First-principles data

When GeSb2Te4 in R3m, No. 160 (+3% uniaxial strain along [11-20]) is calculated with LDA, the lowest optical phonon at the zone centre (negative if imaginary) is 38.53 cm⁻¹.

When BrCaI2K in P1, No. 1 is calculated with r2SCAN+rVV10, the energy of formation is -2.12 eV/atom.

We ran PBEsol on AsClSr2 in R-3m, No. 166 and found that its bulk modulus is 31 GPa.

We ran HSE06+BSE on ordered Ba0.25Sr0.75O in Pm-3m, No. 221 (at 8 GPa) and found that its refractive index at 589 nm with excitons is 2.023.

We ran HSE06 on AgBaSr in I4mm, No. 107 and found that its lowest optical phonon at the zone centre (negative if imaginary) is 52.76 cm⁻¹.

We ran PET-OMat-S (machine-learned potential) on Ag3KSe4Zr in P-43m, No. 215 (remark: without LO-TO splitting) and found that its top optical phonon is 273 cm-1.

We ran PBEsol on LaY3Pd4O10 in Pm (+2.4% biaxial strain in the (001) plane) and found that its energy relative to the unstrained cell is 9.725 meV/atom and its mean in-plane stress, positive in tension is 4.875 GPa.

When TaRhZn2 in P4mm is calculated with PET-OMat-S (machine-learned potential), the energy of formation is -0.24 eV/atom.

When S3W in Imma, No. 74 is calculated with GFN1-xTB (tight binding), the density of states within about 0.4 eV of the Fermi level is 0.490 states/eV per atom and the highest zone-centre vibration of the computed cell is 466.4 cm⁻¹.

When Ba5In in P4/mmm, No. 123 is calculated with HSE06, the lowest optical phonon at the zone centre (negative if imaginary) is 21.66 cm⁻¹.

We ran r2SCAN on SnZnSeTe in Pm and found that its bulk modulus is 19 GPa.

We ran AM05 on AlAs3In3Sb in Pmm2, No. 25 (at 2 GPa) and found that its computed band gap is 0.00 eV.

We ran r2SCAN on Cl5FFr2GaNa in I4mm, No. 107 (+5.4% shear strain between [110] and [001]) and found that its energy relative to the unstrained cell is 4.312 meV/atom and its shear stress is 0.964 GPa.

When ordered Mg0.5Zn0.5O in Pmn2_1, No. 31 (+1.6% biaxial strain in the (001) plane) is calculated with LDA, the energy relative to the unstrained cell is 2.311 meV/atom and the mean in-plane stress, positive in tension is 1.981 GPa.

We ran r2SCAN on V in Im-3m, No. 229 (-0.75% uniaxial strain along [111]) (remark: doubtful) and found that its resistivity from phonons at 300 K (in the basal plane) is 31.24 μΩ cm, its resistivity from phonons at 300 K (along c) is 31.24 μΩ cm, its electron-phonon coupling constant λ is 2.006 and its electrons' mean free path at 300 K is 1.309 nm. Experiment gives unstrained V (Im-3m) a resistivity of 20 μΩ cm (293 K) and an electron–phonon coupling constant of 0.6 (empirical, from tunnelling or Tc measurements).

When S2SiSnTe2 in P2_1, No. 4 is calculated with BEEF-vdW (remark: doubtful), the hole mass (harmonic mean over directions) is 2.152 m_e.

When CClLaN2 in P2_1/m, No. 11 is calculated with r2SCAN, the mean electronic relative permittivity is 4.411 and the long-wavelength refractive index (mean over directions) is 2.100.

When CdI2-type HfS2 (at 1 GPa) is calculated with HSE06+D3(BJ), the lowest optical phonon at the zone centre (negative if imaginary) is 170.1 cm⁻¹.

We ran r2SCAN on rock-salt OSr in Fm-3m, No. 225 (-2.4% uniaxial strain along [111], other dimensions held) and found that its energy relative to the unstrained cell is 5.213 meV/atom and its uniaxial stress, positive in tension is -4.065 GPa.

We ran rVV10 on S2Te in R-3m, No. 166 (-1% biaxial strain in the (0001) plane) and found that its lowest optical phonon at the zone centre (negative if imaginary) is 73.31 cm⁻¹.

We ran r2SCAN+SOC on Cd5ZnTe2S2Se2 in Cm (remark: doubtful: it includes the strain energy of another functional's geometry) and found that its energy of mixing from Cd5ZnS4Se2 and Cd5ZnTe4Se2 in the Cm structure is 24.52 meV/atom.

When α′-Ag3In (-1% uniaxial strain along [111]) is calculated with WC (remark: doubtful: the k-mesh, or the interpolation on it, may be too coarse), the lowest optical phonon at the zone centre (negative if imaginary) is 99.74 cm⁻¹.

When Ca2LaFeO6 in Fm-3m is calculated with r2SCAN (remark: not the ground state), the net moment is 0.30 μB/atom.

We ran rVV10 on 1T-S2Ti (+2.25% shear strain between [11-20] and [1-100]) and found that its density of states within about 0.2 eV of the Fermi level is 0.150 states/eV per atom, its energy relative to the unstrained cell is 1.620 meV/atom and its shear stress is 1.193 GPa.